First-principles data

orthorhombic Cs2AgNbSe4 (Fddd) was studied in r2SCAN+rVV10, where its volumetric mass density equals 4.71 g/cm^3 and its cohesive energy equals 3.91 eV per atom.